crystal & symmetry & case & functional & remark & result \\
\hline
copper molybdate-III & - & - & DFT (r2SCAN) & - & magnetic moment per atom 0.00 μ_B/atom \\
K5Te3 & I4/m & holes & HSE06 + SOC & The holes are so heavy that they may hop rather than move in bands, which the calculation assumes & thermoelectric power at 600 K and a carrier density of 1e+18 cm⁻³ -499 μV K⁻¹; thermoelectric power at 600 K and a carrier density of 1e+19 cm⁻³ 469 μV K⁻¹; thermoelectric power at 600 K and a carrier density of 1e+20 cm⁻³ 352 μV K⁻¹; thermoelectric power at 600 K and a carrier density of 1e+21 cm⁻³ 151 μV K⁻¹ \\
Na2LiY3Se6 & C2/m & - & r²SCAN+rVV10 & - & √⟨u_a²⟩ of Y at 298 K 0.086 Å; rms displacement u$_{rms}$ of Y along [010] at T = 298 K 0.086 Å; u$_{rms}$,∥c(Y, 298 K) 0.103 Å; √⟨u_a²⟩ of Se at 298 K 0.093 Å; rms displacement u$_{rms}$ of Se along [010] at T = 298 K 0.093 Å; u$_{rms}$,∥c(Se, 298 K) 0.096 Å \\
Sc3GaO6 & R-3 & holes & r²SCAN + SOC & - & thermoelectric power at room temperature and a carrier density of 1e+18 cm⁻³ 734 μV K⁻¹; thermoelectric power at room temperature and a carrier density of 1e+19 cm⁻³ 536 μV K⁻¹; thermoelectric power at room temperature and a carrier density of 1e+20 cm⁻³ 339 μV K⁻¹; thermoelectric power at room temperature and a carrier density of 1e+21 cm⁻³ 156 μV K⁻¹ \\
ZnAlAsS & R3m & - & DFT (r2SCAN) & - & Fröhlich polaron constant α of conduction electrons 0.383; stabilisation energy of the electron polaron 16 meV; electron polaron mass 0.21 m_e; Fröhlich coupling constant α for holes 0.633; stabilisation energy of the hole polaron 26 meV; hole-polaron mass m$_{pol}$ 0.61 m_e \\
MnV2Se4S2 & R3m & at 600 K & r²SCAN+rVV10 & metallic, and in good metals electrons carry most of the heat; the lattice part leaves out scattering by electrons, so may be too high & phononic part of the thermal conductivity 10 W/mK; isotopically pure lattice thermal conductivity 10 W/mK; lattice thermal conductivity κ$_{L}$ for 100 nm grains 7.1 W/mK; phononic thermal diffusivity 4.9 mm²/s; heat capacity at constant volume (C$_{v}$) 2.05 MJ/(m³ K); heat-capacity-weighted anharmonic linewidth-to-frequency ratio in percent 1.9 \\
Y6MgAl5 & Cmmm & - & DFT (r2SCAN) & - & phonon energy ħω below which 50% of the resistivity ρ(77 K) arises 12 meV \\
monoclinic As$_{2}$O$_{8}$SrZr & C2/m, No. 12 & - & DFT (r2SCAN) & - & cell volume per atom 15.0 Å3/atom \\
RbNdSe2 & R-3m & holes & r²SCAN + SOC & - & thermoelectric power at 900 K and a carrier density of 1e+18 cm⁻³ 656 μV K⁻¹; thermoelectric power at 900 K and a carrier density of 1e+19 cm⁻³ 459 μV K⁻¹; thermoelectric power at 900 K and a carrier density of 1e+20 cm⁻³ 270 μV K⁻¹; thermoelectric power at 900 K and a carrier density of 1e+21 cm⁻³ 130 μV K⁻¹ \\
rhombohedral B$_{6}$BiFeO$_{18}$Sr$_{6}$ & R$\bar{3}$, No. 148 & - & r²SCAN+U & without LO-TO splitting & ω$_{max}$(Γ) 1322 1/cm \\
rhombohedral indium monotelluride (InTe) & R$\bar{3}$m, No. 166 & - & r²SCAN and r²SCAN+rVV10 & - & highest longitudinal-optic (LO) polar mode frequency 167 1/cm \\
orthorhombic Cu$_{3}$S$_{2}$Se$_{2}$V & Cmm2, No. 35 & - & DFT (r2SCAN) & signs depend on the cell's orientation & e$_{15}$ component of the piezoelectric stress tensor 0.10 C m⁻²; e$_{24}$ component of the piezoelectric stress tensor -0.14 C m⁻²; e$_{31}$ component of the piezoelectric stress tensor 0.08 C m⁻²; e$_{32}$ component of the piezoelectric stress tensor -0.13 C m⁻²; e$_{33}$ component of the piezoelectric stress tensor 0.02 C m⁻² \\
tetragonal Ag$_{2}$CaO$_{12}$P$_{4}$ & P4/nbm, No. 125 & for T = 300 K & DFT (r2SCAN) & - & lattice thermal conductivity κ$_{L}$ of an individual 100 nm crystallite along the a axis 1.5 W/mK; lattice thermal conductivity along the b axis within a single 100 nm grain 1.5 W/mK; c-axis κ$_{ph}$ within one 100 nm crystallite 1.6 W/mK \\
cubic Mn$_{2}$RuSi & F$\bar{4}$3m, No. 216 & - & DFT (r2SCAN) & - & vibrational free energy at 50 K 40 meV per atom; vibrational free energy at 100 K 37 meV per atom; vibrational free energy at 200 K 24 meV per atom; vibrational free energy at 298 K 0.0 meV per atom; vibrational free energy at 600 K -114 meV per atom; vibrational free energy at 1000 K -324 meV per atom \\
spinel CuRh2S4 & Fd-3m & - & DFT (r2SCAN) & without LO-TO splitting & ω$_{max}$(Γ) 392 1/cm \\
monoclinic Hf$_{2}$S$_{6}$Te & C2/m, No. 12 & - & HSE06 + SOC & - & thermopower of the undoped material at 900 K assuming DOS-proportional scattering -749 μV K⁻¹ \\
rhombohedral AsHgSb & R3m, No. 160 & - & r²SCAN+rVV10 & has imaginary modes & most imaginary phonon frequency -10 1/cm; maximum phonon wavenumber 236 1/cm \\
monoclinic BaGeS$_{2}$ & P2$_{1}$/c, No. 14 & for T = 300 K & r²SCAN+rVV10 & - & force from third-order IFCs as % of that from second-order IFCs at classical thermal displacements 20; percentage contribution of four-phonon processes to the scattering of heat-carrying phonons 13; percentage of κ$_{lat}$ carried by phonon coherences 14 \\
Na2MnCl4 & Pbam & at 300 K & r²SCAN+U & - & phononic part of the thermal conductivity 1.1 W/mK; isotopically pure lattice thermal conductivity 1.1 W/mK; lattice thermal conductivity κ$_{L}$ for 100 nm grains 1.0 W/mK; phononic thermal diffusivity 0.65 mm²/s; heat capacity at constant volume (C$_{v}$) 1.75 MJ/(m³ K); heat-capacity-weighted anharmonic linewidth-to-frequency ratio in percent 7.2 \\
tetragonal Au$_{2}$BaF$_{8}$ & I$\bar{4}$, No. 82 & - & DFT (r2SCAN) & signs depend on the cell's orientation & lattice-mediated part of the Pockels coefficient r$_{51}$ 0.60 pm/V; lattice-mediated part of the Pockels coefficient r$_{63}$ 0.75 pm/V; lattice-mediated part of the Pockels coefficient r$_{13}$ 0.44 pm/V; lattice-mediated part of the Pockels coefficient r$_{41}$ 0.07 pm/V \\
tetragonal Ga$_{6}$LaZn & P4/mmm, No. 123 & - & DFT (r2SCAN) & - & superconducting gap parameter Δ 0.11 meV; London penetration depth λ$_{L}$ 40 nm; SC coherence length (ξ) 1300 nm; electronic specific heat coefficient γ including electron-phonon enhancement 7.6 mJ/(K² mol of formula units); N(E$_{F}$) for both spins 0.27 per eV per atom; Drude plasma frequency 6.1 eV \\
orthorhombic calcium titanium sulfide (CaTiS$_{3}$) & Pnma, No. 62 & - & r²SCAN + SOC & The undoped crystal's own electrons and holes change the coefficient by 10 μV/K or more up to 10¹⁸ per cm³ at 600 K and up to 10¹⁹ at 900 K, and the second set's often at heavier doping and lower temperature too. Those values, of which some even have their sign reversed, hang on the gap, and on giving electrons and holes the same relaxation time. r2SCAN usually makes a gap too narrow. HSE06 gives these bands a gap of 1.00 eV & thermopower S (undoped, c direction, 300 K) 110 μV K⁻¹; thermopower S (undoped, c direction, 600 K) 16 μV K⁻¹; thermopower S (undoped, c direction, 900 K) -17 μV K⁻¹ \\
trigonal Sb$_{2}$Sn$_{2}$Te$_{5}$ & P$\bar{3}$m1, No. 164 & - & r²SCAN+rVV10 & - & square root of the per-axis mean-square displacement (MSD) of Sn at 0 K 0.045 Å; square root of the per-axis mean-square displacement (MSD) of Sb at 0 K 0.045 Å; square root of the per-axis mean-square displacement (MSD) of Te at 0 K 0.041 Å \\
monoclinic calcium gallate & - & for T = 300 K & DFT (r2SCAN) & - & lattice thermal conductivity along the a axis 2.0 W/mK; lattice thermal conductivity along the b axis 2.1 W/mK; κ$_{ph}$ ∥ c 2.3 W/mK \\
D024 Ni$_{3}$Ti & - & - & DFT (r2SCAN) & - & dω_max/dP 3.1 cm-1/GPa; Grüneisen parameter of the highest-frequency mode 2.20; minimum mode Grüneisen parameter for frequencies at or above 50 cm-1 1.3; volumetric elastic modulus 214 GPa \\
orthorhombic Ag$_{2}$CaSe$_{4}$Sn & I222, No. 23 & - & r²SCAN+rVV10 & without LO-TO splitting & ω$_{max}$(Γ) 244 1/cm \\
monoclinic O$_{6}$RuY$_{2}$ & P2$_{1}$/c, No. 14 & - & DFT (r2SCAN) & - & vibrational free energy at 50 K 64 meV per atom; vibrational free energy at 100 K 62 meV per atom; vibrational free energy at 200 K 53 meV per atom; vibrational free energy at 298 K 36 meV per atom; vibrational free energy at 600 K -52 meV per atom; vibrational free energy at 1000 K -225 meV per atom \\
BaTa2N4 & Cc & holes & HSE06 + SOC & - & thermoelectric power at room temperature and a carrier density of 1e+18 cm⁻³ 661 μV K⁻¹; thermoelectric power at room temperature and a carrier density of 1e+19 cm⁻³ 463 μV K⁻¹; thermoelectric power at room temperature and a carrier density of 1e+20 cm⁻³ 268 μV K⁻¹; thermoelectric power at room temperature and a carrier density of 1e+21 cm⁻³ 95 μV K⁻¹ \\
rhombohedral CdGaSSb & R3m, No. 160 & for T = 300 K & r²SCAN+rVV10 & - & lattice thermal conductivity along the a axis 13 W/mK; lattice thermal conductivity along the b axis 13 W/mK; κ$_{ph}$ ∥ c 11 W/mK \\
orthorhombic BeF$_{4}$H$_{4}$LiN & Pna2$_{1}$, No. 33 & - & DFT (r2SCAN) & - & constant-volume specific heat (Cv, 298 K) 1.40 J/(g K) \\
rhombohedral Ba$_{3}$CaO$_{6}$Rh & R$\bar{3}$c, No. 167 & - & DFT (r2SCAN) & - & average on-site harmonic force constant for barium 102 N/m; average on-site harmonic force constant for calcium 155 N/m; average on-site harmonic force constant for rhodium 468 N/m; average on-site harmonic force constant for oxygen 127 N/m \\
orthorhombic Gd$_{2}$S$_{5}$Sn & Pbam, No. 55 & for T = 300 K & DFT (r2SCAN) & - & phonon frequency below which 50% of the heat is carried 56 1/cm; phonon frequency below which 90% of the heat is carried 146 1/cm \\